Simulation summary

We ran r2SCAN+rVV10 on AlSiTe in R-3m and found that its lattice thermal conductivity in its best direction at 300 K by the Boltzmann equation in r2SCAN is 31.46 W/(m K) and its rise in the lattice thermal conductivity in r2SCAN with dispersion forces at 300 K with one isotope of each element is 12.02 %. We ran r2SCAN meta-GGA on WHo6O12 in R-3 and found that its lattice thermal conductivity in its best direction at 300 K by the Boltzmann equation in r2SCAN is 5.07 W/(m K). When Al2MgGeN4 in Pmn21 is calculated with r2SCAN meta-GGA, the lattice thermal conductivity in its best direction at 300 K by the Boltzmann equation in r2SCAN is 90.51 W/(m K). When FeB2 in Pnma is calculated with r2SCAN meta-GGA, the lattice thermal conductivity in its best direction at 300 K by the Boltzmann equation in r2SCAN is 57.00 W/(m K) and the rise in the lattice thermal conductivity in r2SCAN at 300 K with one isotope of each element is 5.2 %. We ran r2SCAN+rVV10 on Y2TeS2 in P-3m1 and found that its lattice thermal conductivity in its best direction at 300 K by the Boltzmann equation in r2SCAN is 3.80 W/(m K). When calcium ferrite-type CaAl2O4 in Pnma is calculated with r2SCAN meta-GGA, the lattice thermal conductivity in its best direction at 300 K by the Boltzmann equation in r2SCAN is 22.20 W/(m K). We ran r2SCAN meta-GGA on CdCa2SrO4 in Cmmm and found that its lattice thermal conductivity in its best direction at 300 K by the Boltzmann equation in r2SCAN is 9.04 W/(m K). We ran r2SCAN+rVV10 on 2H-tin(IV) sulfide and found that its lattice thermal conductivity in its best direction at 300 K by the Boltzmann equation in r2SCAN is 16.19 W/(m K). We ran r2SCAN meta-GGA on Cu2SiS3 in Cmc21 and found that its lattice thermal conductivity in its best direction at 300 K by the Boltzmann equation in r2SCAN is 6.30 W/(m K). We ran r2SCAN+rVV10 on sillimanite (Al2SiO5) and found that its lattice thermal conductivity in its best direction at 300 K by the Boltzmann equation in r2SCAN is 27.98 W/(m K). We ran r2SCAN meta-GGA on Ga7BN8 in Cm and found that its lattice thermal conductivity in its best direction at 300 K by the Boltzmann equation in r2SCAN is 52.93 W/(m K). When Al2GeS in I-42d is calculated with r2SCAN meta-GGA, the lattice thermal conductivity in its best direction at 300 K by the Boltzmann equation in r2SCAN is 17.46 W/(m K). We ran r2SCAN meta-GGA on SrP3 in C2/m and found that its lattice thermal conductivity in its best direction at 300 K by the Boltzmann equation in r2SCAN is 3.21 W/(m K). When BaCa2Sb2 in P-3m1 is calculated with r2SCAN+rVV10, the lattice thermal conductivity in its best direction at 300 K by the Boltzmann equation in r2SCAN is 3.63 W/(m K). When Na3TeF in Pm-3m is calculated with r2SCAN+rVV10, the lattice thermal conductivity in its best direction at 300 K by the Boltzmann equation in r2SCAN is 1.96 W/(m K). We ran r2SCAN+rVV10 on chalcopyrite lithium gallium ditelluride and found that its lattice thermal conductivity in its best direction at 300 K by the Boltzmann equation in r2SCAN is 7.19 W/(m K).